| crystal | space group | system | method | remark | result |
|---|---|---|---|---|---|
| surface reaction MoOCl4(ads) + Si(ads) → MoOCl3(ads) + SiCl(ads) on Mo(321) | - | - | harmonic transition-state theory on r²SCAN+rVV10//rev-vdW-DF2 | the same calculation in rev-vdW-DF2 missed its lab check on barriers; close to its periodic image, so may depend on the cell's size; only an estimate, as no saddle converged; further bonds break past the saddle | log10 of the forward rate constant in s⁻¹ (200 °C, per site at unit coverages) 9.2; log10 of the forward rate constant in s⁻¹ (300 °C, per site at unit coverages) 9.8; log10 of the forward rate constant in s⁻¹ (400 °C, per site at unit coverages) 10.2; log10 of the backward rate constant in s⁻¹ (300 °C, per site at unit coverages) 6.8 |
| polar orthorhombic (Pca21) Hf0.5Zr0.5O2 | - | (001) film at -1% biaxial strain, one quasi-random Hf16Zr16O64 cell, single domain, axis 1 the long one and 3 along the polarization as counted from fluorite | r²SCAN | not checked against measurements | elastic constant C11 419 GPa; elastic constant C22 411 GPa; elastic constant C33 411 GPa; elastic constant C23 141 GPa; elastic constant C13 125 GPa; elastic constant C12 172 GPa |
| single Cr atom on suspended single-layer 1T-SnS2 with one V_S in the top face | - | - | r²SCAN+rVV10 | not checked against measurements; a lower state that displaces an atom of the sheet isn't counted | barrier to pass through the sheet from its deepest site 2.21 eV |
| silanol-terminated SiO2 (α-cristobalite, (101) face) with 4.9 single ≡Si–OH sites per nm² | - | Hf atom (in Cl3H2HfO3Ti; bonded to 3 O, and to 2 O of the surface) of the adsorbed product of the step Hf-O-H* + TiCl4 → Hf-O-TiCl3* + HCl (earlier: HfCl4 binds at O-H and loses Cl as HCl, then H2O replaces the grafted group's Cl with OH, releasing HCl (three times)), adsorbate coverage of 0.61 per nm² | r²SCAN ΔSCF on r²SCAN+rVV10 geometries | its lab check passed, but had no case like this; its calibration, in a metal, may not carry over; the product may have lower forms; less sure for a transition metal in a compound | core-level Hf 4f7/2 binding energy (from the vacuum level of the adsorbate-free surface, calibrated to one measured line) 23.17 eV |
| gaseous WF6 | - | name: tungsten hexafluoride | ωB97X-D3(BJ) | - | zero-point energy 0.400 eV; lowest harmonic wavenumber 139 cm-1; highest harmonic wavenumber 787 cm-1 |
| gas-phase dissociative ionization e⁻ + AsMe2(SMe) → AsMe2⁺ + SMe + 2 e⁻ | - | - | B2GP-PLYP-D3(BJ)//ωB97X-D3(BJ) | not checked against measurements | thermochemical threshold energy at 0 K 10.42 eV |
| adsorbed SiI3CH2CHCH2 on Ni–Si-terminated NiSi(010) (lattice constants ordered b < a < c) | - | - | rev-vdW-DF2 | - | zero-point energy change on adsorption 0.02 eV; net Bader charge on the adsorbate -1.17 e; work function change on adsorption (one adsorbate per 1.16 nm²) -0.72 eV; highest harmonic wavenumber of the adsorbate 2955 cm-1 |
| acetic acid adsorbed on amorphous Al2O3 with 7.2 OH per nm² | - | coverage 0.90 per nm², intact | r²SCAN+rVV10 | one small patch, and a learned potential made the glass; the surface is metastable, as it has a lower form | net Bader charge on the adsorbate -0.07 e; vacuum level shift on adsorption -0.56 eV |
| H-terminated Si(100)-(2×1), one H per surface dimer atom | - | reaction Si-H* + SiCl4 → Si-Cl* + SiHCl3, 1.18 nm² supercell | optB88-vdW//r²SCAN+rVV10 | not checked against measurements | reaction energy (from the separated reactants to the adsorbed products) -0.53 eV; reaction energy (from the separated reactants to the separated products) -0.15 eV; desorption energy of the gaseous product 0.39 eV |
| zinc-blende AlAs | F-43m | Cr on Al's site | HSE06 | - | distance from the Cr atom to its nearest neighbour, As (charge +1) 2.46 Å; displacement of the Cr atom from the lattice site (charge +1) 0.08 Å; distance from the Cr atom to its nearest neighbour, As (charge 0) 2.47 Å; displacement of the Cr atom from the lattice site (charge 0) 0.07 Å; distance from the Cr atom to its nearest neighbour, As (charge -1) 2.48 Å; displacement of the Cr atom from the lattice site (charge -1) 0.01 Å |
| ZnInGaO4 (IGZO) | R3m | zirconium dopant on an indium site (ZrIn), ordered model, q = +1, n_def = 1×10²⁰ cm⁻³, without phonon-carrier scattering | HSE06 (partly with r²SCAN force constants) + T-matrix and Boltzmann transport | the same calculation in r2SCAN missed its lab check on dopants that give free carriers; the defect's scattering is probably a little low; the change in the bonds probably reaches beyond the atoms calculated; the real, disordered material conducts heat much less well | mean phonon-defect scattering rate from the force-constant change alone (0.5 THz) 0.0062 ns⁻¹; mean phonon-defect scattering rate from the force-constant change alone (1 THz) 0.14 ns⁻¹; mean phonon-defect scattering rate from the force-constant change alone (1.5 THz) 23 ns⁻¹; mean phonon-defect scattering rate from the force-constant change alone (2 THz) 2.0 ns⁻¹; mean phonon-defect scattering rate from the force-constant change alone (3 THz) 39 ns⁻¹; mean phonon-defect scattering rate from the force-constant change alone (4 THz) 38 ns⁻¹ |
| C (carbon) | Fd-3m | aluminum in an interstitial position (Al(i)), charge state +2, 1 unpaired electron, free-carrier scattering neglected, defect concentration 1 × 10²⁰ cm⁻³ | HSE06 (partly with r²SCAN force constants) + T-matrix and Boltzmann transport | the same calculation in r2SCAN missed its lab check on dopants that give free carriers; leaves out scattering by the defect's spin or reorientation; from a small supercell, whose images affect the defect strongly | lattice thermal conductivity at 200 K 1370 W/(m K); lattice thermal conductivity at 400 K 489 W/(m K); lattice thermal conductivity at 600 K 391 W/(m K) |
| Ru (elemental ruthenium) | P6_3/mmc | Y substituting for Ru at the (10-11) coherent twin boundary | PBEsol on r²SCAN geometries | not checked against measurements | segregation energy (on the tighter site in the fault plane, negative if bound) 0.311 eV; segregation energy (on the lowest site near the fault, negative if bound) -0.754 eV |
| the reaction N2O* → NO* + N* on Co(0001) | - | - | rev-vdW-DF2 | not checked against measurements | reaction energy (each species adsorbed separately) -1.77 eV |
| oxygen vacancy with 2 incorporated hydrogen atoms near the interface of amorphous Al2O3 on amorphous In3GaZn2O8 | - | at a depth of 0.4 Å in amorphous Al2O3 from interface 1 | HSE06 | one site in one model; a metastable level; the passivant doesn't stay bonded at the defect; this method missed its lab check | transition level above valence band of amorphous In3GaZn2O8 (+3/+2) 0.61 eV |
| excess chlorine atom in a-WN | - | in one cell, at the most stable site, with nearby atoms W 2.43, W 2.58, N 2.79 Å away | r²SCAN | a most stable site has a host atom moved to another place, and a lower one may have been missed; a learned potential made the glass | vibrational frequency of Cl in the fixed host (lowest of three modes) 198 cm⁻¹; vibrational frequency of Cl in the fixed host (middle of three modes) 232 cm⁻¹; vibrational frequency of Cl in the fixed host (highest of three modes) 312 cm⁻¹ |